Simulation summary

When the (001) surface of BaPtGa (P213) (3.4 Å film) is calculated with DFT-PBEsol, the surface energy is 0.85 J/m2.